We ran ωB97X-D3(BJ) on the transition state of the gas-phase reaction Ru(cyclo[CHCHCHCHN])(EtCp) + Si(NH2)4 → Ru(EtCp)(NH2) + Si(NH2)3(cyclo[NCHCHCHCH]) (singlet path, step 2 of 2; second reactant: a molecular model of an amino group; surface modeled: silicon nitride) and found that its distance between the Si and N atoms that become bonded in the reaction is 2.53 Å and its Mayer bond order of the Si–N bond formed in the reaction is 0.20.
When H⁻ formation from gaseous HCNH by electron-induced ion-pair dissociation, leaving HNC⁺ (parent molecule: iminomethyl radical) is calculated with ωB97M-V//ωB97X-D3(BJ) (remark: not checked against measurements), the thermochemical threshold at 0 K is 12.75 eV.
When hydrogen interstitial in melt-quenched amorphous InGaZnO<sub>4</sub> (270 K/ps) (mean over samples) is calculated with HISS + transition-state theory with r2SCAN prefactors (remark: a learned potential made the glass; the activation energy is too high, to judge by measurements), the log10 of the defect diffusivity in cm²/s, charge +1, 100 °C is -20.0, the log10 of the defect diffusivity in cm²/s, charge +1, 200 °C is -16.0, the log10 of the defect diffusivity in cm²/s, charge +1, 300 °C is -13.4 and the log10 of the defect diffusivity in cm²/s, charge +1, 400 °C is -11.6.
When removal of a neutral NH<sub>2</sub> fragment from WO(NH<sub>2</sub>)<sub>2</sub>⁺ in vacuum to leave WO(NH<sub>2</sub>)⁺ is calculated with ωB97M-V//ωB97X-D3(BJ) (remark: not checked against measurements; a ground state's spin is unsure), the dissociation energy at 0 K is 5.19 eV.
We ran PBE0-D3(BJ)//ωB97X-D3(BJ) on the complex between the products IrCl2I and HCl of the gas-phase IrCl3 + HI protolysis (triplet) (remark: not checked against measurements; strong spin-orbit coupling is left out) and found that its ΔH(298 K) relative to separated reactants is -103.6 kJ/mol.
When TiO<sub>2</sub> (structure type: anatase) ((100) film at +2% biaxial strain, space group Imma, the ideal anatase cell's axes) is calculated with PBEsol (remark: the same calculation in PBEsol on the r2SCAN+rVV10 structure missed its lab check), the ion-clamped dielectric constant in the a direction is 7.05, the ion-clamped dielectric constant along b is 6.60 and the optical dielectric constant along the c axis is 6.26.
When the breaking of the In-N bond in a cluster model of InN, InCl<sub>2</sub>(H<sub>2</sub>O)-NH<sub>2</sub>, on reaction with HBr in the aqueous phase (3 further explicit waters, etchant at 1 mol/L, its parts already together, a path on which the metal first binds the new group) is calculated with r2SCAN-D4/SMD//B3LYP-D4 (remark: this method missed its lab check; includes the metal's uptake of water; the metal may hold too few waters), the Gibbs energy change ΔG for forming the prereaction complex from the separated reactants at 25 °C is -54.3 kJ/mol, the Gibbs energy with respect to the infinitely separated reactants of the intermediate with the bond intact and a new group other than water coordinated to the metal at 25 °C is -60.7 kJ/mol, the ΔG(isolated reactants → transition state 2) for cleavage of the In–N bond at 25 °C is -9.8 kJ/mol and the ΔG<sub>PC</sub> relative to isolated reactants (T = 25 °C) is -46.3 kJ/mol.
We ran HSE06 on F adatom on a freestanding 2H-MoSe<sub>2</sub> monolayer (remark: not checked against measurements) and found that its binding energy of the free neutral atom to the sheet (positive if bound) is 1.25 eV.
We ran HSE06 (partly with r2SCAN force constants) + T-matrix and Boltzmann transport on Ge incorporated on the Al sublattice in α-Al<sub>2</sub>O<sub>3</sub> (charge +1, no free-carrier scattering, averaged over directions) (remark: the same calculation in r2SCAN missed its lab check on dopants that give free carriers; the defect's scattering is probably a little low) and found that its lattice thermal conductivity at 300 K for a defect concentration of 1 × 10¹⁷ cm⁻³ is 37.3 W m⁻¹ K⁻¹, its κ<sub>ph</sub> (T = 300 K, n<sub>def</sub> = 1 × 10¹⁸ cm⁻³) is 37.3 W m⁻¹ K⁻¹, its 300 K lattice thermal conductivity at a defect density of 1E19 cm-3 is 36.7 W m⁻¹ K⁻¹, its κ<sub>latt</sub>(300 K) at a defect concentration of 1×10²⁰ cm⁻³ is 32.6 W m⁻¹ K⁻¹ and its phonon thermal conductivity at 300 K and a defect density of 1 × 10²¹ cm⁻³ is 20.8 W m⁻¹ K⁻¹.
We ran HSE06 on Cu on C's site in C (Fd-3m) (charge -1, spin 1, about C2v symmetry, nucleus: Cu with 8 C at 1.76 to 2.49 Å, part of the defect and with the most spin) (remark: transition-metal guests' couplings missed their lab check; the orbital term is left out, and may be large) and found that its dipolar ⁶³Cu hyperfine coupling A<sub>dip</sub> (A∥ = A<sub>iso</sub> + 2A_dip) is -54.0 MHz.
When HF-assisted hydrolysis of the Si–N bond in the silicon nitride cluster model Si(NHSiH<sub>3</sub>)<sub>2</sub>F-NHSiH<sub>3</sub> in aqueous solution (3 further explicit waters, etchant at 1 mol/L, associative path) is calculated with ωB97M-V/SMD//B3LYP-D4 (remark: this method missed its lab check), the electronic energy change on forming the reactant complex from the isolated reactants is -28.9 kJ/mol, the electronic energy ΔE of the first TS (formation of the silicon-oxygen bond) with the isolated reactants as zero is -11.7 kJ/mol, the electronic energy ΔE of the first intermediate (an adduct) with the separated reactants as zero is -29.0 kJ/mol, the electronic energy of the second saddle point (2 H transferred) relative to the separated-reactant asymptote is -5.0 kJ/mol, the ΔE<sub>elec</sub> of INT2 (adduct) vs. separated reactants is -58.9 kJ/mol and the electronic energy of the adduct (third intermediate) referenced to the infinitely separated reactants is -62.0 kJ/mol.
When the reaction C2H2* → 2 CH* on Ni-terminated δ-Ni2Si(100) (axes b < a < c) is calculated with rev-vdW-DF2 (remark: the saddle has no imaginary mode on a rigid slab; the surface itself rearranges; the barrier may be too low, as DFT didn't follow the whole path), the carbon–carbon distance in the transition structure (bond being broken) is 2.17 Å, the transition-state net Bader charge of the adsorbate is -1.70 e and the ΔZPE‡ (forward) is -0.08 eV.
We ran ωB97X-D3(BJ) on gaseous 4-ClC6H4NH2⁺ (doublet, cation of: 4-chloroaniline) and found that its ZPVE is 2.982 eV.
When the reaction Hf(OiPr)4 → C12H27HfO4* + H* (by C-H scission; Hf(OiPr)4 = tetraisopropoxohafnium) at a full inhibitor layer of (dimethylamino)trimethylsilane (bound by SiMe3(NMe2) → SiC5H14N* + ½ H2; 1.9 per nm²) on bare Ru(0001) surface (1.57 nm² cell) is calculated with rev-vdW-DF2//r2SCAN+rVV10 (remark: not checked against measurements; an unconfirmed saddle; the inhibitors move aside, over an unknown barrier), the transition-state energy referenced to the reactants at infinite separation is 0.22 eV, the energy barrier with respect to the adsorbed state is 0.41 eV and the inhibitor-induced shift in transition-state energy (inhibited minus uninhibited surface, each at its best site) is 2.27 eV.
When gaseous BH3(py)⁺ (doublet, cation of: trihydrido(pyridine)boron) is calculated with ωB97X-D3(BJ), the maximum integrated Hirshfeld spin density on one terminal H atom directly bound to the central B is 0.23 and the Hirshfeld spin population on the pyridine ligand is 0.12.
We ran r2SCAN on w-AlN:In with In at 16.7% of cation sites ((0001) film at -2% biaxial strain, one quasi-random Al40In8N48 cell, single domain) (remark: not checked against measurements) and found that its e33 piezoelectric coefficient is 1.01 C m⁻², its e31 piezoelectric coefficient is -0.70 C m⁻², its e15 piezoelectric coefficient is -0.47 C m⁻² and its piezoelectric stress constant e<sub>31</sub>,f of a clamped thin film is -0.96 C m⁻².
When the TaN(111)/Ir(111) contact (Ta-terminated rock-salt TaN, fcc Ir) (listed from the bottom up, matched at 3:4 surface cells, strained by up to 0.5%, each crystal's close-packed rows turned from the last one's by 30°) is calculated with PBEsol (remark: the same calculation in r2SCAN missed its lab check; an idealized interface), the work of adhesion per unit area for iridium atop TaN is 6.25 J/m2.
We ran r2SCAN+rVV10 on Mo(110) + 3.6 Br/nm² (adsorbed on the bare surface) (0.84 nm² cell) and found that its avg. Bader partial charge prior to modification, surface Mo binding 1 added Br is -0.07 e, its mean Bader charge of surface Mo bonded to 1 added Br, after modification is 0.10 e, its average initial length of the Mo–Mo back bonds left unbroken by the modification, for surface Mo atoms that bond to 1 added Br is 2.695 Å and its mean bond distance from surface Mo carrying 1 added Br to its back-bonded Mo neighbours, intact bonds, after modification is 2.709 Å.
We ran PBE0-D3(BJ) on r2SCAN+rVV10 geometries on the reaction Si-O + HF → Si-F + H-O of one molecule with one Si-O bond in MgSiO<sub>3</sub> in non-crystalline form (at one 1.62 Å bond picked for a low product, with the attacked Si bonded to 4 O, and the leaving O to 1 Si and 2 Mg at angles of 91° and 170° to the bond) (remark: the same calculation in r2SCAN+rVV10 missed its lab check on reaction energies; a learned potential made the glass; other bonds change too; the search is unsure in glasses with a metal; the molecule splits at another bond first) and found that its Δ<sub>r</sub>E relative to the infinitely separated molecule and glass, negative if exoergic is -1.05 eV.
We ran ωB97M-V//ωB97X-D3(BJ) on the Cu(PH<sub>3</sub>)⁺ + Cl + 2e⁻ channel in electron ionization of gaseous CuCl(PH<sub>3</sub>) (remark: not checked against measurements) and found that its thermochemical threshold at 0 K is 10.74 eV.
We ran rev-vdW-DF2 on r2SCAN+rVV10 geometries on a single Al atom on free-standing graphene with a single C vacancy (biaxial tension, 4%) (remark: not checked against measurements; leaving the opening costs more) and found that its energy barrier for passing through the monolayer from the landing site is 0.09 eV.
When the Mg interstitial in monoclinic HfO<sub>2</sub> (with the pure elements as reservoirs) is calculated with r2SCAN with HSE06 band edges (remark: a lower state may be missing; not checked against measurements), the defect formation energy E^f for a mid-gap Fermi level is -0.17 eV and the most stable charge state with the Fermi level at midgap is 2 e.
We ran HSE06 ΔSCF on r2SCAN geometries on a defect pair of the O self-interstitial and the H interstitial in monoclinic ZrO<sub>2</sub> (P2<sub>1</sub>/c, no. 14) (charge -1, atom: O with 1 H at 0.97 Å, 3 Zr at 2.19 to 2.38 Å and 6 O at 2.32 to 2.65 Å, part of the defect) (remark: such values missed their lab check) and found that its O 1s BE shift referenced to the mean over O sites in the pristine host is 0.82 eV.
When gaseous OsS⁺ (sextet, cation of: osmium monosulfide) is calculated with ωB97X-D3(BJ) (remark: a ground state's spin is unsure), the Os–S distance is 2.086 Å.